Formula & Symmetry & Case & Method & Remark & Calculated band gap [eV] \\
\hline
orthorhombic PbFe2SnO6(110) surface & Pmn2_1, no. 31 & 8.9 Å thick film & HSE06 hybrid DFT & not the ground state; doubtful & 0.77 \\
monoclinic CoCu2Al & C2/m, no. 12 & - & PBEsol+DMFT & - & 0.00 \\
tetragonal La4PdAg3 & P4/mmm, no. 123 & - & v2-sregTM & - & 0.00 \\
orthorhombic BaSrSnO4 & Cmcm, no. 63 & - & DFT-LDA & - & 2.74 \\
rhombohedral TiAu3Zn3 & R-3, no. 148 & - & DFT (PBEsol) & - & 0.00 \\
Ir4Co2Ru3 & Immm & - & vdW-DF2 & - & 0.00 \\
tetragonal LaNi4Ge2(101) surface & I4/mcm, no. 140 & 13.1 Å thick film & HSE06 hybrid DFT & - & 0.00 \\
orthorhombic Pd8CuSi2(001) surface & Immm, no. 71 & 11.4 Å thick film & DFT (PBEsol) & - & 0.00 \\
Cu3Al4 & R-3m & (11-20) surface, 4.2 Å film & r2SCAN meta-GGA & - & 0.00 \\
RuFeP4 & P2/m & (110) surface, 9.7 Å film & HISS & - & 0.34 \\
tetragonal Mn2Ga3(100) surface & P4/m, no. 83 & 9.0 Å thick film & HSE06 hybrid DFT & - & 0.00 \\
Pt3Ag & R-3m & (11-20) surface, 4.1 Å film & HISS & - & 0.00 \\
Sr2HfPbO6 & P21/c & - & HSE06 hybrid DFT & - & 4.00 \\
orthorhombic BeCd4Te5(100) surface & Imm2, no. 44 & 4.4 Å thick film & HSE06 hybrid DFT & - & 2.94 \\
monoclinic CdHg2Se3 & Cc, no. 9 & - & HSE06 hybrid DFT & - & 0.38 \\
tetragonal Zr4NiCu & I422, no. 97 & - & HSE06 hybrid DFT & - & 0.00 \\